First-principles data

Formula; Symmetry; Theory; Result
orthorhombic Ga3NAs2; C2221, orthorhombic; r2SCAN meta-GGA; "lattice constant a 5.309 Å; lattice constant b 15.54 Å; lattice constant c 5.278 Å"
monoclinic InRbTe; P21/m, monoclinic; r2SCAN meta-GGA; "lattice constant a 4.494 Å; lattice constant b 5.509 Å; lattice constant c 9.893 Å; density 4.567 g/cm³; mean distance to the nearest neighbour 3.198 Å; mean distance from Te to its 2 nearest neighbours 2.980 Å"